* AlGaSSe2 in Cc, monoclinic, -4.5% biaxial strain in the (001) plane: DFT-HSE06 largest Al–ligand distance in the first coordination shell 2.430 Å, ε_⊥ (normal to the (001) plane) 1.261 %